First-principles data

formula  symmetry  system  functional  crystal density [g/cc]  crystal binding energy relative to isolated atoms [eV atom⁻¹]
CsLiTiSe3  Cmcm  no spin  r2SCAN+rVV10  4.67  3.95